Simulation summary

* MoF₅* → MoF₄* + F* on Mo(110) precovered with 3.6 C₂H₅/nm², simulation cell of 1.12 nm² in the surface plane: rev-vdW-DF2 Mo-F distance in the transition state (breaking bond) 2.65 Å, magnitude of the transition state's imaginary frequency (rigid slab) 85 cm-1, net Bader charge on the adsorbate in the transition state -1.98 e, zero-point correction to the forward barrier -0.02 eV